{"compound": "NbSi2", "space_group": "P6222", "system": "Sc migration by the vacancy mechanism, on Nb's site, paired with a vacancy of Nb, rich limits set by the pure elements or spontaneous vacancies, ignoring other compounds", "method": "optB86b-vdW on r2SCAN geometries", "remark": "the same calculation in r2SCAN missed its lab check; an upper bound; diffusion in real samples may be far faster", "Nb-rich activation energy for diffusion via equilibrium vacancies [eV]": 8.38, "Si-rich activation energy for diffusion via equilibrium vacancies [eV]": 6.78}
{"compound": "moly disilicide (MoSi2)", "space_group": "I4/mmm", "system": "vacancy-mediated rhodium diffusion, starting from Rh on Si's site and a vacancy of Si, whose lowest pair has Rh moved to Mo's site, rich limits set by the pure elements or spontaneous vacancies, ignoring other compounds", "method": "RPBE on r2SCAN geometries", "remark": "the same calculation in r2SCAN missed its lab check; may not be converged with the cell's size; an upper bound; diffusion in real samples may be far faster", "Mo-rich activation energy for diffusion via equilibrium vacancies [eV]": 1.81, "Si-rich activation energy for diffusion via equilibrium vacancies [eV]": 2.50}
{"compound": "ZrC", "space_group": "Fm-3m", "system": "Cd migration by the vacancy mechanism, on C's site, paired with a vacancy of C, rich limits set by the pure elements or spontaneous vacancies, ignoring other compounds", "method": "PBEsol on r2SCAN geometries", "remark": "the same calculation in r2SCAN missed its lab check; diffusion in real samples may be far faster", "Zr-rich activation energy for diffusion via equilibrium vacancies [eV]": 3.15, "C-rich activation energy for diffusion via equilibrium vacancies [eV]": 4.11}
{"compound": "Ru2Al3", "space_group": "I4/mmm", "system": "vacancy-mediated silicon diffusion, on Al's site, paired with a vacancy of Al, rich limits set by the pure elements or spontaneous vacancies, ignoring other compounds", "method": "RPBE on r2SCAN geometries", "remark": "the same calculation in r2SCAN missed its lab check; diffusion in real samples may be far faster", "Ru-rich activation energy for diffusion via equilibrium vacancies [eV]": 2.83, "Al-rich activation energy for diffusion via equilibrium vacancies [eV]": 3.95}
{"compound": "titanium(IV) carbide (TiC)", "space_group": "Fm-3m", "system": "vacancy-mediated yttrium diffusion, on Ti's site, paired with a vacancy of Ti, rich limits set by the pure elements or spontaneous vacancies, ignoring other compounds", "method": "r2SCAN", "remark": "this method missed its lab check; an upper bound; a lower path may be missing; diffusion in real samples may be far faster", "Ti-rich activation energy for diffusion via equilibrium vacancies [eV]": 9.56, "C-rich activation energy for diffusion via equilibrium vacancies [eV]": 8.76}
{"compound": "VN", "space_group": "P-6m2", "system": "Ir migration by the vacancy mechanism, on N's site, paired with a vacancy of N, rich limits set by the pure elements or spontaneous vacancies, ignoring other compounds", "method": "RPBE on r2SCAN geometries", "remark": "the same calculation in r2SCAN missed its lab check; may not be converged with the cell's size; an upper bound; diffusion in real samples may be far faster", "V-rich activation energy for diffusion via equilibrium vacancies [eV]": 3.08, "N-rich activation energy for diffusion via equilibrium vacancies [eV]": 5.03}
{"compound": "V2AlC", "space_group": "P63/mmc", "system": "Ni migration by the vacancy mechanism, on Al's site, paired with a vacancy of Al", "method": "PBEsol on r2SCAN geometries", "remark": "the same calculation in r2SCAN missed its lab check; diffusion in real samples may be far faster", "Ea for diffusion, equilibrium cv, vs. bulk Al [eV]": 3.92}
{"compound": "dititanium nitride (Ti2N)", "space_group": "P42/mnm", "system": "vacancy-mediated iridium diffusion, on Ti's site, paired with a vacancy of Ti, rich limits set by the pure elements or spontaneous vacancies, ignoring other compounds", "method": "optB86b-vdW on r2SCAN geometries", "remark": "the same calculation in r2SCAN missed its lab check; diffusion in real samples may be far faster", "Ti-rich activation energy for diffusion via equilibrium vacancies [eV]": 5.61, "N-rich activation energy for diffusion via equilibrium vacancies [eV]": 3.43}
{"compound": "hafnium metal (Hf)", "space_group": "P63/mmc", "system": "vacancy-mediated indium diffusion, on Hf's site, paired with a vacancy of Hf", "method": "PBEsol on r2SCAN geometries", "remark": "the same calculation in r2SCAN missed its lab check on differences between solutes", "Ea for diffusion, equilibrium cv [eV]": 3.24, "Ea for diffusion at constant cv [eV]": 0.89}
{"compound": "molybdenum hemicarbide (Mo2C)", "space_group": "Pbcn", "system": "vacancy-mediated hafnium diffusion, on Mo's site, paired with a vacancy of Mo, axes a < c < b, rich limits set by the pure elements or spontaneous vacancies, ignoring other compounds", "method": "RPBE on r2SCAN geometries", "remark": "the same calculation in r2SCAN missed its lab check; diffusion in real samples may be far faster", "Mo-rich activation energy for diffusion via equilibrium vacancies [eV]": 5.02, "C-rich activation energy for diffusion via equilibrium vacancies [eV]": 4.75}
{"compound": "OsAl", "space_group": "Pm-3m", "system": "Sn migration by the vacancy mechanism, on Os's site, paired with a vacancy of Os, rich limits set by the pure elements or spontaneous vacancies, ignoring other compounds", "method": "optB86b-vdW on r2SCAN geometries", "remark": "the same calculation in r2SCAN missed its lab check; an upper bound; diffusion in real samples may be far faster", "Os-rich activation energy for diffusion via equilibrium vacancies [eV]": 4.13, "Al-rich activation energy for diffusion via equilibrium vacancies [eV]": 3.39}
{"compound": "Ti3SiC2", "space_group": "P63/mmc", "system": "Ge migration by the vacancy mechanism, on Si's site, paired with a vacancy of Si", "method": "optB86b-vdW on r2SCAN geometries", "remark": "the same calculation in r2SCAN missed its lab check; diffusion in real samples may be far faster", "Ea for diffusion, equilibrium cv, vs. bulk Si [eV]": 3.03}
{"compound": "Re", "space_group": "P63/mmc", "system": "Zn migration by the vacancy mechanism, on Re's site, paired with a vacancy of Re", "method": "RPBE on r2SCAN geometries", "remark": "the same calculation in r2SCAN missed its lab check on differences between solutes", "Ea for diffusion, equilibrium cv [eV]": 4.65, "Ea for diffusion at constant cv [eV]": 1.52}
{"compound": "titanium monosilicide (TiSi)", "space_group": "Pnma", "system": "vacancy-mediated potassium diffusion, on Si's site, paired with a vacancy of Si, axes b < c < a, rich limits set by the pure elements or spontaneous vacancies, ignoring other compounds", "method": "PBEsol on r2SCAN geometries", "remark": "the same calculation in r2SCAN missed its lab check; an upper bound; diffusion in real samples may be far faster", "Ti-rich activation energy for diffusion via equilibrium vacancies [eV]": 2.05, "Si-rich activation energy for diffusion via equilibrium vacancies [eV]": 3.75}
{"compound": "Nb4N3", "space_group": "I4/mmm", "system": "vacancy-mediated palladium diffusion, on Nb's site, paired with a vacancy of Nb, rich limits set by the pure elements or spontaneous vacancies, ignoring other compounds", "method": "PBEsol on r2SCAN geometries", "remark": "the same calculation in r2SCAN missed its lab check; diffusion in real samples may be far faster", "Nb-rich activation energy for diffusion via equilibrium vacancies [eV]": 5.28, "N-rich activation energy for diffusion via equilibrium vacancies [eV]": 3.25}
{"compound": "molybdenum monocarbide (MoC)", "space_group": "P-6m2", "system": "vacancy-mediated potassium diffusion, on Mo's site, paired with a vacancy of Mo, rich limits set by the pure elements or spontaneous vacancies, ignoring other compounds", "method": "PBEsol on r2SCAN geometries", "remark": "the same calculation in r2SCAN missed its lab check; diffusion in real samples may be far faster", "Mo-rich activation energy for diffusion via equilibrium vacancies [eV]": 7.81, "C-rich activation energy for diffusion via equilibrium vacancies [eV]": 7.36}
{"compound": "wolfram (W)", "space_group": "Pm-3n", "system": "vacancy-mediated yttrium diffusion, on W's site, paired with a vacancy of W", "method": "r2SCAN", "remark": "this method missed its lab check on differences between solutes", "Ea for diffusion, equilibrium cv [eV]": 5.94, "Ea for diffusion at constant cv [eV]": 2.18}
{"compound": "aluminium (Al)", "space_group": "Fm-3m", "system": "vacancy-mediated silver diffusion, on Al's site, paired with a vacancy of Al", "method": "optB86b-vdW on r2SCAN geometries", "remark": "the same calculation in r2SCAN missed its lab check on differences between solutes", "Ea for diffusion, equilibrium cv [eV]": 1.04, "Ea for diffusion at constant cv [eV]": 0.52}
{"compound": "osmium (Os)", "space_group": "P63/mmc", "system": "vacancy-mediated platinum diffusion, on Os's site, paired with a vacancy of Os", "method": "optB86b-vdW on r2SCAN geometries", "remark": "the same calculation in r2SCAN missed its lab check on differences between solutes", "Ea for diffusion, equilibrium cv [eV]": 6.02, "Ea for diffusion at constant cv [eV]": 2.71}
{"compound": "metallic silver (Ag)", "space_group": "Fm-3m", "system": "vacancy-mediated rhodium diffusion, on Ag's site, paired with a vacancy of Ag", "method": "optB86b-vdW on r2SCAN geometries", "remark": "the same calculation in r2SCAN missed its lab check on differences between solutes", "Ea for diffusion, equilibrium cv [eV]": 2.20, "Ea for diffusion at constant cv [eV]": 1.26}
{"compound": "gold (Au)", "space_group": "Fm-3m", "system": "vacancy-mediated molybdenum diffusion, on Au's site, paired with a vacancy of Au", "method": "RPBE on r2SCAN geometries", "remark": "the same calculation in r2SCAN missed its lab check on differences between solutes", "Ea for diffusion, equilibrium cv [eV]": 1.46, "Ea for diffusion at constant cv [eV]": 1.17}
{"compound": "platinum dialuminide (PtAl2)", "space_group": "Fm-3m", "system": "vacancy-mediated bismuth diffusion, on Al's site, paired with a vacancy of Al, rich limits set by the pure elements or spontaneous vacancies, ignoring other compounds", "method": "optB86b-vdW on r2SCAN geometries", "remark": "the same calculation in r2SCAN missed its lab check; diffusion in real samples may be far faster", "Pt-rich activation energy for diffusion via equilibrium vacancies [eV]": 1.46, "Al-rich activation energy for diffusion via equilibrium vacancies [eV]": 2.79}
{"compound": "RuTi", "space_group": "Pm-3m", "system": "vacancy-mediated zinc diffusion, on Ti's site, paired with a vacancy of Ti, rich limits set by the pure elements or spontaneous vacancies, ignoring other compounds", "method": "RPBE on r2SCAN geometries", "remark": "the same calculation in r2SCAN missed its lab check; may not be converged with the cell's size; an upper bound; diffusion in real samples may be far faster", "Ru-rich activation energy for diffusion via equilibrium vacancies [eV]": 4.65, "Ti-rich activation energy for diffusion via equilibrium vacancies [eV]": 6.13}
{"compound": "divanadium nitride (V2N)", "space_group": "P-31m", "system": "vacancy-mediated iridium diffusion, on V's site, paired with a vacancy of V, rich limits set by the pure elements or spontaneous vacancies, ignoring other compounds", "method": "RPBE on r2SCAN geometries", "remark": "the same calculation in r2SCAN missed its lab check; diffusion in real samples may be far faster", "V-rich activation energy for diffusion via equilibrium vacancies [eV]": 4.55, "N-rich activation energy for diffusion via equilibrium vacancies [eV]": 3.27}